When Au3RbS2 [C2/m] (-1.5% uniaxial strain along [010]) is calculated with r2SCAN meta-GGA, the electron effective mass m* is 0.40 m_e.
When Al2NP [Cm] is calculated with r2SCAN meta-GGA, the electron effective mass m* is 0.31 m_e.
When ordered Mg0.5Hg0.5S [R3m] is calculated with PBE+D3, the electron effective mass m* is 0.12 m_e.
When h-BN (at 1.5 GPa) is calculated with LDA (VWN), the electron effective mass m* is 0.46 m_e.
When Ga2In2SSe3 [P3m1] (-2.4% biaxial strain in the (0001) plane) is calculated with PBE+D3(BJ), the electron effective mass m* is 0.13 m_e.
We ran DFT (PBE) on GaAl2InPAs3 [Pm] (+1% biaxial strain in the (001) plane) and found that its electron effective mass m* is 0.06 m_e.
We ran GLLB-SC on GaInSc2O6 [R3] (-0.75% biaxial strain in the (0001) plane) and found that its electron effective mass m* is 0.50 m_e.
When CaPbO2 [P-6m2] is calculated with r²SCAN+D3(BJ), the electron effective mass m* is 0.98 m_e.
When Al2Ga2AsP3 [Fmm2] (+1% uniaxial strain along [010]) is calculated with PBEsol+D3(BJ), the electron effective mass m* is 0.18 m_e.
We ran PBE+D3(BJ) on Br2Cl3F3 [Cm] (remark: doubtful) and found that its electron effective mass m* is 1.63 m_e.
When Ga2Al2GeO8 [C2/m] (at 3 GPa) is calculated with DFT (PBEsol), the electron effective mass m* is 0.34 m_e.
We ran DFT-LDA on TiCuKN2 [P-4m2] (+0.5% biaxial strain in the (001) plane) (remark: doubtful) and found that its electron effective mass m* is 0.48 m_e.